Computed values

When C2/m Nb6C5(021) on top of P42/mnm MgF2(101) is calculated with r2SCAN+rVV10, the shortest distance across is 2.12 Å and the interface dipole is 0.166 eV. We ran HSE06 with spin–orbit coupling on an AlxGa1−xAs (x = 0.8125)/MgS heterostructure (substrate: GaAs(110)) and found that its hole barrier from the first layer into the second is 2.44 eV, its theoretical first layer's gap is 1.96 eV and its theoretical second layer's gap is 4.53 eV.